Formula  Symmetry  Method  Result  experimental value
Ti₂ZrN₄  Cmcm  DFT-HSE06  magnetic moment 0.00 μ_B/atom  -
fcc Ca  Fm-3m  DFT-PBEsol  bulk resistivity at room temperature 10.7 μΩ·cm  resistivity = 3.4 μΩ cm (FCC, 298 K)
TlNb4O5F  P4/mmm  DFT-r2SCAN  K_0 163 GPa  -
Ti₃ZrN  Pm3̄m  DFT-r2SCAN  ΔH_f -0.75 eV atom⁻¹  -